Cs₄Mn₃Cl₁₀ in No. 139
functional: r2SCAN+U+rVV10
remark: without LO-TO splitting
highest optical phonon frequency at Γ: 252 cm-1

Heusler LuPd2In in Fm-3m
functional: DFT-r2SCAN
remark: without LO-TO splitting
highest optical phonon frequency at Γ: 136 cm-1

Bi₄O₇ in No. 2
functional: DFT-r2SCAN
remark: without LO-TO splitting
highest optical phonon frequency at Γ: 649 cm-1

ordered Sr₀.₇₅Ca₀.₂₅Te in No. 65
functional: r2SCAN+rVV10
remark: without LO-TO splitting
highest optical phonon frequency at Γ: 181 cm-1

FeSn2F11 in Ibam
functional: r2SCAN+U
remark: has imaginary modes; without LO-TO splitting
highest optical phonon frequency at Γ: 687 cm-1

LaUO₂Cl₂ in No. 99
functional: r2SCAN+U
remark: without LO-TO splitting
highest optical phonon frequency at Γ: 465 cm-1

YPSe2S2 in P-1
functional: r2SCAN+rVV10
remark: without LO-TO splitting
highest optical phonon frequency at Γ: 589 cm-1

CH3NH3F in R3m
functional: r2SCAN+rVV10
remark: without LO-TO splitting
highest optical phonon frequency at Γ: 3125 cm-1

Au₂InGa₂ in No. 194
functional: DFT-r2SCAN
remark: without LO-TO splitting
highest optical phonon frequency at Γ: 166 cm-1

CIPSe in No. 163
functional: r2SCAN+rVV10
remark: has imaginary modes; without LO-TO splitting
highest optical phonon frequency at Γ: 457 cm-1

InGeMoO₆ in No. 102
functional: r2SCAN+U
remark: without LO-TO splitting
highest optical phonon frequency at Γ: 817 cm-1

Ba₂CaCo₂O₆ in No. 166
functional: r2SCAN+U
remark: has imaginary modes; without LO-TO splitting
highest optical phonon frequency at Γ: 764 cm-1

Ba₃Zn₂P₄ in No. 12
functional: r2SCAN+rVV10
remark: without LO-TO splitting
highest optical phonon frequency at Γ: 420 cm-1

Sn2SiF8 in C2/m
functional: r2SCAN+rVV10
remark: has imaginary modes; without LO-TO splitting
highest optical phonon frequency at Γ: 712 cm-1

Sr₂TbRuO₆ in No. 14
functional: DFT-r2SCAN
remark: without LO-TO splitting
highest optical phonon frequency at Γ: 758 cm-1

Cs₂H₂P₂O₇ in No. 15
functional: DFT-r2SCAN
remark: without LO-TO splitting
highest optical phonon frequency at Γ: 2687 cm-1